Computed values

Calculations on AlGe [Imm2] with DFT (r2SCAN) yield an avg. Bader charge (Al) of 1.74 e and an avg. Bader charge (Ge) of -1.74 e. With DFT (r2SCAN), we obtain for Hf4NbIn3 [P4/mmm] an imaginary part of the interband dielectric function at 3 eV of 18 and an imaginary part of the interband dielectric function at 5 eV of 9.7.